Relaxed structures from a DFT study of the step Si-H* + Ru(EtCp)(dmpd) → Si-Ru(EtCp)* + Hdmpd (dmpd = 2,4-dimethylpentadienyl) on Si(100)-(2×1), with one H on each dimer atom

They can include metastable forms, forms that only their symmetry keeps from distorting, and reference structures, such as a clean host or a free molecule. Many lattices were held, and may come from another functional. Learned potentials proposed many of the starting structures, and made any amorphous part.

A slab (7 C, 32 H, 1 Ru and 56 Si atoms), relaxed in r2SCAN+rVV10 with the first 32 atoms held:
96
Lattice="10.8715 0 0 0 10.8715 0 0 0 24" pbc="T T F"
H 0.806 0.806 4.756
H 6.239 0.804 4.75
H 1.912 1.912 4.756
H 7.35 1.914 4.75
H 3.524 3.524 4.756
H 8.957 3.522 4.75
H 4.63 4.63 4.756
H 10.068 4.632 4.75
H 0.804 6.239 4.75
H 6.242 6.242 4.756
H 7.348 7.348 4.756
H 1.914 7.35 4.75
H 3.522 8.957 4.75
H 8.959 8.959 4.756
H 4.632 10.068 4.75
H 10.066 10.066 4.756
Si 0 0 5.678
Si 5.436 0 5.678
Si 2.718 2.718 5.678
Si 8.154 2.718 5.678
Si 0 5.436 5.678
Si 5.436 5.436 5.678
Si 2.718 8.154 5.678
Si 8.154 8.154 5.678
Si 4.077 1.359 7.037
Si 9.513 1.359 7.037
Si 1.359 4.077 7.037
Si 6.795 4.077 7.037
Si 4.077 6.795 7.037
Si 9.513 6.795 7.037
Si 1.359 9.513 7.037
Si 6.795 9.513 7.037
Si 8.133 0.019 8.4
Si 5.46 2.693 8.393
Si 10.849 2.743 8.384
Si 8.177 5.412 8.387
Si 2.694 5.46 8.394
Si 0.016 8.136 8.399
Si 5.413 8.176 8.388
Si 2.747 10.847 8.384
Si 1.37 1.365 9.642
Si 4.078 4.077 9.664
Si 6.797 6.795 9.657
Si 9.508 9.51 9.69
Si 6.793 1.357 9.837
Si 9.51 4.072 9.821
Si 1.355 6.797 9.833
Si 4.077 9.512 9.825
Si 0.013 0.019 10.966
Si 2.716 2.717 10.971
Si 5.439 5.438 10.97
Si 8.139 8.149 11.003
Si 8.155 2.721 11.231
Si 10.868 5.424 11.223
Si 2.722 8.156 11.229
Si 5.428 10.866 11.234
Si 9.601 1.286 12.454
Si 3.996 1.438 12.467
Si 1.436 3.999 12.465
Si 6.715 4.154 12.469
Si 4.155 6.717 12.463
Si 9.426 6.835 12.474
Si 6.858 9.446 12.492
Si 1.3 9.616 12.455
Si 10.291 8.726 13.529
Si 2.209 0.523 13.697
Si 0.501 2.22 13.688
Si 4.921 3.23 13.677
Si 3.222 4.933 13.675
Si 7.632 5.938 13.701
Si 5.932 7.646 13.694
Si 8.658 10.379 13.653
H 2.586 0.138 15.092
H 0.122 2.601 15.085
H 5.288 2.858 15.077
H 2.846 5.31 15.072
H 8.001 5.555 15.1
H 5.535 7.996 15.093
H 10.7 8.452 15.166
H 8.121 1.939 15.607
Ru 9.614 9.658 15.745
H 6.889 10.34 16.373
H 7.638 7.753 16.561
C 7.898 2.154 16.657
H 6.858 1.875 16.843
H 7.983 3.232 16.808
C 7.797 9.983 16.836
C 8.205 8.602 16.915
H 9.878 1.746 17.42
C 8.818 10.787 17.422
C 8.849 1.402 17.578
C 9.443 8.55 17.648
H 10.003 7.656 17.881
C 9.832 9.878 17.924
H 10.751 10.184 18.407
H 8.612 1.639 18.626

A slab (7 C, 32 H, 1 Ru and 56 Si atoms), relaxed in rev-vdW-DF2 with the first 32 atoms held:
96
Lattice="10.8715 0 0 0 10.8715 0 0 0 24" pbc="T T F"
H 0.806 0.806 4.756
H 6.239 0.804 4.75
H 1.912 1.912 4.756
H 7.35 1.914 4.75
H 3.524 3.524 4.756
H 8.957 3.522 4.75
H 4.63 4.63 4.756
H 10.068 4.632 4.75
H 0.804 6.239 4.75
H 6.242 6.242 4.756
H 7.348 7.348 4.756
H 1.914 7.35 4.75
H 3.522 8.957 4.75
H 8.959 8.959 4.756
H 4.632 10.068 4.75
H 10.066 10.066 4.756
Si 0 0 5.678
Si 5.436 0 5.678
Si 2.718 2.718 5.678
Si 8.154 2.718 5.678
Si 0 5.436 5.678
Si 5.436 5.436 5.678
Si 2.718 8.154 5.678
Si 8.154 8.154 5.678
Si 4.077 1.359 7.037
Si 9.513 1.359 7.037
Si 1.359 4.077 7.037
Si 6.795 4.077 7.037
Si 4.077 6.795 7.037
Si 9.513 6.795 7.037
Si 1.359 9.513 7.037
Si 6.795 9.513 7.037
Si 8.134 0.018 8.413
Si 5.459 2.694 8.405
Si 10.848 2.742 8.395
Si 8.176 5.413 8.4
Si 2.694 5.46 8.406
Si 0.015 8.137 8.411
Si 5.414 8.175 8.401
Si 2.747 10.847 8.395
Si 1.371 1.367 9.664
Si 4.078 4.078 9.689
Si 6.798 6.797 9.684
Si 9.509 9.511 9.717
Si 9.509 4.07 9.84
Si 4.076 9.512 9.844
Si 6.792 1.357 9.856
Si 1.354 6.797 9.853
Si 0.017 0.021 11
Si 2.716 2.719 11.005
Si 5.44 5.438 11.007
Si 8.14 8.151 11.043
Si 10.868 5.42 11.249
Si 8.154 2.72 11.26
Si 2.721 8.156 11.257
Si 5.427 10.867 11.262
Si 9.601 1.286 12.496
Si 3.997 1.438 12.508
Si 1.433 4.001 12.506
Si 6.718 4.153 12.514
Si 4.153 6.721 12.505
Si 9.428 6.826 12.516
Si 6.855 9.452 12.536
Si 1.305 9.618 12.498
Si 10.29 8.723 13.573
Si 0.498 2.224 13.744
Si 4.921 3.229 13.731
Si 3.217 4.938 13.729
Si 5.927 7.651 13.749
Si 8.646 10.392 13.721
Si 2.215 0.522 13.754
Si 7.633 5.936 13.758
H 0.113 2.617 15.149
H 5.288 2.847 15.141
H 2.831 5.323 15.135
H 2.603 0.129 15.157
H 8.008 5.546 15.168
H 5.521 8.007 15.159
H 10.697 8.412 15.22
H 8.118 1.916 15.615
Ru 9.597 9.621 15.804
H 6.858 10.3 16.44
C 7.891 2.143 16.671
H 7.625 7.705 16.661
H 7.979 3.231 16.813
H 6.839 1.868 16.856
C 7.781 9.953 16.901
C 8.196 8.568 17.001
H 9.878 1.737 17.443
C 8.807 10.773 17.471
C 8.839 1.394 17.605
C 9.442 8.53 17.731
H 10.008 7.634 17.982
C 9.833 9.87 17.978
H 10.761 10.189 18.452
H 8.6 1.649 18.657

A slab (7 C, 32 H, 1 Ru and 56 Si atoms), relaxed in PBEsol with the first 32 atoms held:
96
Lattice="10.8715 0 0 0 10.8715 0 0 0 24" pbc="T T F"
H 0.806 0.806 4.756
H 6.239 0.804 4.75
H 1.912 1.912 4.756
H 7.35 1.914 4.75
H 3.524 3.524 4.756
H 8.957 3.522 4.75
H 4.63 4.63 4.756
H 10.068 4.632 4.75
H 0.804 6.239 4.75
H 6.242 6.242 4.756
H 7.348 7.348 4.756
H 1.914 7.35 4.75
H 3.522 8.957 4.75
H 8.959 8.959 4.756
H 4.632 10.068 4.75
H 10.066 10.066 4.756
Si 0 0 5.678
Si 5.436 0 5.678
Si 2.718 2.718 5.678
Si 8.154 2.718 5.678
Si 0 5.436 5.678
Si 5.436 5.436 5.678
Si 2.718 8.154 5.678
Si 8.154 8.154 5.678
Si 4.077 1.359 7.037
Si 9.513 1.359 7.037
Si 1.359 4.077 7.037
Si 6.795 4.077 7.037
Si 4.077 6.795 7.037
Si 9.513 6.795 7.037
Si 1.359 9.513 7.037
Si 6.795 9.513 7.037
Si 8.133 0.02 8.4
Si 5.461 2.692 8.393
Si 10.847 2.744 8.383
Si 8.177 5.412 8.388
Si 2.692 5.463 8.393
Si 0.016 8.136 8.399
Si 5.412 8.177 8.389
Si 2.747 10.846 8.384
Si 1.369 1.366 9.642
Si 4.078 4.079 9.661
Si 6.799 6.799 9.66
Si 9.507 9.51 9.692
Si 6.793 1.357 9.837
Si 9.51 4.07 9.821
Si 1.355 6.798 9.833
Si 4.075 9.512 9.825
Si 0.012 0.018 10.969
Si 2.717 2.719 10.969
Si 5.439 5.439 10.968
Si 8.141 8.154 11.013
Si 8.156 2.719 11.231
Si 10.87 5.422 11.218
Si 2.72 8.155 11.23
Si 5.427 10.868 11.23
Si 9.6 1.283 12.456
Si 3.998 1.441 12.462
Si 1.437 4 12.461
Si 6.716 4.155 12.463
Si 4.155 6.717 12.46
Si 9.431 6.829 12.47
Si 6.856 9.453 12.493
Si 1.303 9.62 12.456
Si 10.279 8.735 13.516
Si 2.211 0.531 13.69
Si 0.505 2.219 13.68
Si 4.921 3.234 13.669
Si 3.226 4.929 13.67
Si 7.629 5.941 13.69
Si 5.935 7.644 13.685
Si 8.643 10.39 13.674
H 2.589 0.147 15.099
H 0.129 2.6 15.092
H 5.293 2.859 15.082
H 2.849 5.306 15.081
H 7.991 5.556 15.105
H 5.542 7.986 15.103
H 10.698 8.408 15.172
H 8.099 1.871 15.632
Ru 9.612 9.605 15.735
H 6.89 10.279 16.395
H 7.655 7.677 16.538
C 7.901 2.089 16.697
H 7.992 3.177 16.844
C 7.817 9.917 16.841
H 6.853 1.814 16.906
C 8.23 8.532 16.899
H 9.906 1.688 17.411
C 8.847 10.721 17.421
C 8.872 1.333 17.589
C 9.487 8.477 17.606
H 10.058 7.574 17.827
C 9.88 9.809 17.885
H 10.817 10.116 18.357
H 8.66 1.562 18.654
